Computed values

Na4AgBr5 (R-3m) by HSE06 → calculated smallest valence-to-conduction band separation at the same k-point 4.03 eV, bandgap calculated with spin–orbit coupling (SOC) 3.95 eV
Sc8CoNi2 (C2/m) by r2SCAN → formation energy per atom -0.24 eV/atom
AgWSbO6 (P-31c) by r2SCAN → average partial charge on silver by Bader partitioning 0.81 e, average partial charge on tungsten by Bader partitioning 3.11 e, average partial charge on antimony by Bader partitioning 3.06 e, average partial charge on oxygen by Bader partitioning -1.16 e
CaY2Ag (P4mm) by r2SCAN → 4d-projected electron count per Y site in the occupied bands 2.1, occupied Y 4d band centre relative to E_F -1.09 eV, 4d-projected electron count per Ag site in the occupied bands 9.8, occupied Ag 4d band centre relative to E_F -5.12 eV